Relaxed structures from a DFT study of CF3C(O)CO adsorbed on Ir(100)

They can include metastable forms and reference structures, such as a clean host or a free molecule. Learned potentials proposed many of the starting structures, and made any amorphous part.

A slab (C3F3Ir80O2), relaxed in rev-vdW-DF2 with the first 48 atoms held:
88
Lattice="10.9144 0 0 0 10.9144 0 0 0 25" pbc="T T F"
Ir 0 0 6
Ir 2.729 0 6
Ir 5.457 0 6
Ir 8.186 0 6
Ir 0 2.729 6
Ir 2.729 2.729 6
Ir 5.457 2.729 6
Ir 8.186 2.729 6
Ir 0 5.457 6
Ir 2.729 5.457 6
Ir 5.457 5.457 6
Ir 8.186 5.457 6
Ir 0 8.186 6
Ir 2.729 8.186 6
Ir 5.457 8.186 6
Ir 8.186 8.186 6
Ir 1.364 1.364 7.929
Ir 4.093 1.364 7.929
Ir 6.822 1.364 7.929
Ir 9.55 1.364 7.929
Ir 1.364 4.093 7.929
Ir 4.093 4.093 7.929
Ir 6.822 4.093 7.929
Ir 9.55 4.093 7.929
Ir 1.364 6.822 7.929
Ir 4.093 6.822 7.929
Ir 6.822 6.822 7.929
Ir 9.55 6.822 7.929
Ir 1.364 9.55 7.929
Ir 4.093 9.55 7.929
Ir 6.822 9.55 7.929
Ir 9.55 9.55 7.929
Ir 0 0 9.859
Ir 2.729 0 9.859
Ir 5.457 0 9.859
Ir 8.186 0 9.859
Ir 0 2.729 9.859
Ir 2.729 2.729 9.859
Ir 5.457 2.729 9.859
Ir 8.186 2.729 9.859
Ir 0 5.457 9.859
Ir 2.729 5.457 9.859
Ir 5.457 5.457 9.859
Ir 8.186 5.457 9.859
Ir 0 8.186 9.859
Ir 2.729 8.186 9.859
Ir 5.457 8.186 9.859
Ir 8.186 8.186 9.859
Ir 6.803 1.346 11.84
Ir 1.371 1.357 11.821
Ir 4.09 1.368 11.822
Ir 9.545 1.369 11.807
Ir 1.361 4.096 11.808
Ir 4.091 4.097 11.814
Ir 6.825 4.084 11.811
Ir 9.551 4.091 11.814
Ir 1.37 6.83 11.829
Ir 4.087 6.823 11.833
Ir 6.839 6.806 11.805
Ir 9.559 6.823 11.82
Ir 1.369 9.549 11.82
Ir 9.551 9.547 11.812
Ir 4.1 9.551 11.829
Ir 6.826 9.555 11.821
Ir 10.888 0.005 13.63
Ir 2.721 2.749 13.632
Ir 5.455 2.733 13.639
Ir 8.186 2.729 13.638
Ir 10.912 2.733 13.637
Ir 5.463 5.433 13.631
Ir 0.004 5.456 13.636
Ir 2.725 5.454 13.645
Ir 8.19 5.451 13.635
Ir 0.001 8.184 13.645
Ir 8.2 8.177 13.636
Ir 8.202 10.913 13.638
Ir 2.64 0.038 13.679
Ir 5.492 8.149 13.662
Ir 2.752 8.226 13.741
Ir 5.5 10.91 13.709
O 3.951 10.501 15.237
C 3.611 9.152 15.51
C 4.853 8.277 15.59
O 5.281 7.68 16.54
F 1.624 9.878 16.641
C 2.735 9.116 16.777
F 2.346 7.853 17.046
F 3.417 9.585 17.842

A slab (C3F3Ir80O2), relaxed in rev-vdW-DF2 with the first 48 atoms held:
88
Lattice="10.9144 0 0 0 10.9144 0 0 0 25" pbc="T T F"
Ir 0 0 6
Ir 2.729 0 6
Ir 5.457 0 6
Ir 8.186 0 6
Ir 0 2.729 6
Ir 2.729 2.729 6
Ir 5.457 2.729 6
Ir 8.186 2.729 6
Ir 0 5.457 6
Ir 2.729 5.457 6
Ir 5.457 5.457 6
Ir 8.186 5.457 6
Ir 0 8.186 6
Ir 2.729 8.186 6
Ir 5.457 8.186 6
Ir 8.186 8.186 6
Ir 1.364 1.364 7.929
Ir 4.093 1.364 7.929
Ir 6.822 1.364 7.929
Ir 9.55 1.364 7.929
Ir 1.364 4.093 7.929
Ir 4.093 4.093 7.929
Ir 6.822 4.093 7.929
Ir 9.55 4.093 7.929
Ir 1.364 6.822 7.929
Ir 4.093 6.822 7.929
Ir 6.822 6.822 7.929
Ir 9.55 6.822 7.929
Ir 1.364 9.55 7.929
Ir 4.093 9.55 7.929
Ir 6.822 9.55 7.929
Ir 9.55 9.55 7.929
Ir 0 0 9.859
Ir 2.729 0 9.859
Ir 5.457 0 9.859
Ir 8.186 0 9.859
Ir 0 2.729 9.859
Ir 2.729 2.729 9.859
Ir 5.457 2.729 9.859
Ir 8.186 2.729 9.859
Ir 0 5.457 9.859
Ir 2.729 5.457 9.859
Ir 5.457 5.457 9.859
Ir 8.186 5.457 9.859
Ir 0 8.186 9.859
Ir 2.729 8.186 9.859
Ir 5.457 8.186 9.859
Ir 8.186 8.186 9.859
Ir 1.365 1.359 11.807
Ir 4.087 1.355 11.805
Ir 6.823 1.362 11.819
Ir 9.553 1.361 11.815
Ir 1.367 4.086 11.811
Ir 4.09 4.085 11.827
Ir 6.816 4.094 11.826
Ir 9.549 4.093 11.825
Ir 1.366 6.831 11.798
Ir 4.114 6.808 11.828
Ir 9.537 6.815 11.826
Ir 4.09 9.548 11.81
Ir 6.82 9.548 11.812
Ir 1.365 9.553 11.809
Ir 9.552 9.552 11.809
Ir 6.828 6.795 11.864
Ir 0.003 0.002 13.634
Ir 0.006 2.724 13.636
Ir 2.72 2.717 13.637
Ir 0.033 5.462 13.626
Ir 2.699 5.463 13.626
Ir 0.007 8.192 13.633
Ir 2.725 8.19 13.635
Ir 5.456 8.215 13.64
Ir 8.196 8.22 13.644
Ir 2.724 10.912 13.635
Ir 5.451 10.911 13.633
Ir 8.192 10.911 13.637
Ir 5.446 2.678 13.711
Ir 8.18 2.716 13.688
Ir 5.408 5.545 13.737
Ir 8.25 5.51 13.724
C 6.047 3.797 15.244
C 7.562 3.613 15.545
O 8.174 4.832 15.618
O 5.434 4.8 15.736
F 7.209 1.576 16.741
C 7.852 2.766 16.793
F 9.172 2.529 16.931
F 7.429 3.409 17.906

A slab (C3F3Ir80O2), relaxed in rev-vdW-DF2 with the first 48 atoms held:
88
Lattice="10.9144 0 0 0 10.9144 0 0 0 25" pbc="T T F"
Ir 0 0 6
Ir 2.729 0 6
Ir 5.457 0 6
Ir 8.186 0 6
Ir 0 2.729 6
Ir 2.729 2.729 6
Ir 5.457 2.729 6
Ir 8.186 2.729 6
Ir 0 5.457 6
Ir 2.729 5.457 6
Ir 5.457 5.457 6
Ir 8.186 5.457 6
Ir 0 8.186 6
Ir 2.729 8.186 6
Ir 5.457 8.186 6
Ir 8.186 8.186 6
Ir 1.364 1.364 7.929
Ir 4.093 1.364 7.929
Ir 6.822 1.364 7.929
Ir 9.55 1.364 7.929
Ir 1.364 4.093 7.929
Ir 4.093 4.093 7.929
Ir 6.822 4.093 7.929
Ir 9.55 4.093 7.929
Ir 1.364 6.822 7.929
Ir 4.093 6.822 7.929
Ir 6.822 6.822 7.929
Ir 9.55 6.822 7.929
Ir 1.364 9.55 7.929
Ir 4.093 9.55 7.929
Ir 6.822 9.55 7.929
Ir 9.55 9.55 7.929
Ir 0 0 9.859
Ir 2.729 0 9.859
Ir 5.457 0 9.859
Ir 8.186 0 9.859
Ir 0 2.729 9.859
Ir 2.729 2.729 9.859
Ir 5.457 2.729 9.859
Ir 8.186 2.729 9.859
Ir 0 5.457 9.859
Ir 2.729 5.457 9.859
Ir 5.457 5.457 9.859
Ir 8.186 5.457 9.859
Ir 0 8.186 9.859
Ir 2.729 8.186 9.859
Ir 5.457 8.186 9.859
Ir 8.186 8.186 9.859
Ir 1.36 1.367 11.813
Ir 4.078 1.351 11.835
Ir 6.821 1.363 11.815
Ir 9.542 1.371 11.81
Ir 1.358 4.093 11.819
Ir 4.094 4.093 11.813
Ir 6.82 4.092 11.816
Ir 9.553 4.093 11.822
Ir 1.36 6.819 11.813
Ir 4.077 6.835 11.835
Ir 6.818 6.82 11.812
Ir 9.544 6.816 11.811
Ir 4.103 9.55 11.823
Ir 1.377 9.55 11.811
Ir 6.829 9.55 11.817
Ir 9.553 9.551 11.826
Ir 5.472 0.002 13.64
Ir 8.185 0.006 13.645
Ir 2.727 2.745 13.637
Ir 5.46 2.729 13.639
Ir 8.184 2.728 13.637
Ir 10.907 2.72 13.639
Ir 2.727 5.441 13.637
Ir 5.459 5.457 13.639
Ir 8.184 5.459 13.636
Ir 10.908 5.464 13.64
Ir 5.472 8.183 13.639
Ir 8.182 8.177 13.638
Ir 2.748 0.063 13.695
Ir 2.745 8.124 13.695
Ir 0.007 8.191 13.7
Ir 0.014 10.906 13.696
C 0.731 9.568 15.108
O 2.133 9.552 15.175
C 0.041 9.44 16.435
O 9.8 9.753 16.631
F 1.535 7.722 17.216
C 0.894 8.85 17.606
F 1.819 9.753 18.001
F 0.117 8.551 18.653

A slab (C3F3Ir80O2), relaxed in rev-vdW-DF2 with the first 48 atoms held:
88
Lattice="10.9144 0 0 0 10.9144 0 0 0 25" pbc="T T F"
Ir 0 0 6
Ir 2.729 0 6
Ir 5.457 0 6
Ir 8.186 0 6
Ir 0 2.729 6
Ir 2.729 2.729 6
Ir 5.457 2.729 6
Ir 8.186 2.729 6
Ir 0 5.457 6
Ir 2.729 5.457 6
Ir 5.457 5.457 6
Ir 8.186 5.457 6
Ir 0 8.186 6
Ir 2.729 8.186 6
Ir 5.457 8.186 6
Ir 8.186 8.186 6
Ir 1.364 1.364 7.929
Ir 4.093 1.364 7.929
Ir 6.822 1.364 7.929
Ir 9.55 1.364 7.929
Ir 1.364 4.093 7.929
Ir 4.093 4.093 7.929
Ir 6.822 4.093 7.929
Ir 9.55 4.093 7.929
Ir 1.364 6.822 7.929
Ir 4.093 6.822 7.929
Ir 6.822 6.822 7.929
Ir 9.55 6.822 7.929
Ir 1.364 9.55 7.929
Ir 4.093 9.55 7.929
Ir 6.822 9.55 7.929
Ir 9.55 9.55 7.929
Ir 0 0 9.859
Ir 2.729 0 9.859
Ir 5.457 0 9.859
Ir 8.186 0 9.859
Ir 0 2.729 9.859
Ir 2.729 2.729 9.859
Ir 5.457 2.729 9.859
Ir 8.186 2.729 9.859
Ir 0 5.457 9.859
Ir 2.729 5.457 9.859
Ir 5.457 5.457 9.859
Ir 8.186 5.457 9.859
Ir 0 8.186 9.859
Ir 2.729 8.186 9.859
Ir 5.457 8.186 9.859
Ir 8.186 8.186 9.859
Ir 1.365 1.367 11.823
Ir 4.087 1.365 11.816
Ir 6.815 1.372 11.816
Ir 9.551 1.363 11.828
Ir 1.366 4.088 11.815
Ir 4.091 4.093 11.813
Ir 6.819 4.1 11.811
Ir 9.55 4.092 11.815
Ir 1.364 6.817 11.806
Ir 4.102 6.816 11.807
Ir 6.842 6.842 11.849
Ir 9.534 6.831 11.836
Ir 9.558 9.546 11.825
Ir 1.372 9.551 11.814
Ir 4.094 9.554 11.813
Ir 6.82 9.553 11.824
Ir 2.73 0.001 13.643
Ir 5.444 0.007 13.637
Ir 0.002 2.739 13.64
Ir 2.729 2.729 13.638
Ir 5.453 2.732 13.636
Ir 8.178 2.739 13.638
Ir 8.186 5.433 13.647
Ir 0.005 5.452 13.635
Ir 2.729 5.459 13.635
Ir 5.455 5.455 13.638
Ir 0.046 8.155 13.629
Ir 2.739 8.18 13.629
Ir 5.431 8.185 13.639
Ir 8.171 0.013 13.68
Ir 8.194 8.176 13.724
Ir 10.891 10.9 13.712
O 8.5 8.83 15.599
C 8.674 10.181 15.599
C 10.213 10.583 15.614
O 10.848 10.779 16.61
F 6.583 10.603 16.677
C 7.919 10.809 16.79
F 8.132 1.228 16.852
F 8.313 10.265 17.956

A slab (C3F3Ir80O2), relaxed in rev-vdW-DF2 with the first 48 atoms held:
88
Lattice="10.9144 0 0 0 10.9144 0 0 0 25" pbc="T T F"
Ir 0 0 6
Ir 2.729 0 6
Ir 5.457 0 6
Ir 8.186 0 6
Ir 0 2.729 6
Ir 2.729 2.729 6
Ir 5.457 2.729 6
Ir 8.186 2.729 6
Ir 0 5.457 6
Ir 2.729 5.457 6
Ir 5.457 5.457 6
Ir 8.186 5.457 6
Ir 0 8.186 6
Ir 2.729 8.186 6
Ir 5.457 8.186 6
Ir 8.186 8.186 6
Ir 1.364 1.364 7.929
Ir 4.093 1.364 7.929
Ir 6.822 1.364 7.929
Ir 9.55 1.364 7.929
Ir 1.364 4.093 7.929
Ir 4.093 4.093 7.929
Ir 6.822 4.093 7.929
Ir 9.55 4.093 7.929
Ir 1.364 6.822 7.929
Ir 4.093 6.822 7.929
Ir 6.822 6.822 7.929
Ir 9.55 6.822 7.929
Ir 1.364 9.55 7.929
Ir 4.093 9.55 7.929
Ir 6.822 9.55 7.929
Ir 9.55 9.55 7.929
Ir 0 0 9.859
Ir 2.729 0 9.859
Ir 5.457 0 9.859
Ir 8.186 0 9.859
Ir 0 2.729 9.859
Ir 2.729 2.729 9.859
Ir 5.457 2.729 9.859
Ir 8.186 2.729 9.859
Ir 0 5.457 9.859
Ir 2.729 5.457 9.859
Ir 5.457 5.457 9.859
Ir 8.186 5.457 9.859
Ir 0 8.186 9.859
Ir 2.729 8.186 9.859
Ir 5.457 8.186 9.859
Ir 8.186 8.186 9.859
Ir 1.374 1.363 11.82
Ir 4.099 1.356 11.829
Ir 6.816 1.362 11.833
Ir 9.568 1.379 11.805
Ir 1.366 4.094 11.814
Ir 4.09 4.09 11.808
Ir 6.82 4.088 11.814
Ir 9.554 4.102 11.81
Ir 1.36 6.817 11.806
Ir 4.1 6.828 11.82
Ir 6.819 6.818 11.822
Ir 9.531 6.84 11.84
Ir 6.83 9.549 11.829
Ir 9.555 9.545 11.821
Ir 1.365 9.553 11.812
Ir 4.098 9.551 11.82
Ir 0.015 0.008 13.636
Ir 2.73 0.001 13.645
Ir 0.005 2.735 13.635
Ir 2.733 2.729 13.636
Ir 5.454 2.731 13.645
Ir 8.192 2.752 13.631
Ir 5.45 5.437 13.632
Ir 0.001 5.457 13.638
Ir 2.726 5.453 13.636
Ir 8.184 5.453 13.639
Ir 0.016 8.187 13.638
Ir 2.703 8.18 13.63
Ir 8.222 0.037 13.664
Ir 5.369 8.147 13.678
Ir 8.229 8.191 13.709
Ir 5.481 10.875 13.74
O 6.68 8.6 15.237
C 6.338 9.949 15.508
C 7.58 10.824 15.59
O 8.004 0.505 16.543
F 4.345 9.224 16.629
C 5.457 9.985 16.772
F 5.067 0.333 17.039
F 6.132 9.513 17.841
